Formula; Symmetry; Method; Result
Ti2Os; I4/mmm; r2SCAN; "density ρ 10.33 g/cm^3; cohesive energy 6.36 eV/atom; DOS at the Fermi level 1.04 per eV per atom"
LiTaOF4; I-4, No. 82; r2SCAN; "density ρ 4.98 g/cm^3; cohesive energy 5.65 eV/atom"
Ag3ScF12; R-3; r2SCAN+rVV10; "density ρ 4.56 g/cm^3; cohesive energy 3.42 eV/atom"
NaLa2TaO6; P21/c, No. 14; PBEsol; density ρ 7.00 g/cm^3
ScPdZn; P-62m, No. 189; r2SCAN; "density ρ 7.03 g/cm^3; energy above the lowest-energy combination of other phases 30 meV atom⁻¹; cohesive energy 3.91 eV/atom; DOS at the Fermi level 0.75 per eV per atom"
Pt5PbGe; I4mm, No. 107; r2SCAN; "density ρ 17.46 g/cm^3; energy above the lowest-energy combination of other phases 93 meV atom⁻¹; cohesive energy 5.19 eV/atom; DOS at the Fermi level 0.55 per eV per atom"
RbAg2Sc3Te6; C2/m; r2SCAN+rVV10; "density ρ 5.40 g/cm^3; energy above the lowest-energy combination of other phases 11 meV atom⁻¹; cohesive energy 4.02 eV/atom"
Bi2Po2Te; R-3m, No. 166; rev-vdW-DF2; "density ρ 8.82 g/cm^3; energy above the lowest-energy combination of other phases -17 meV atom⁻¹"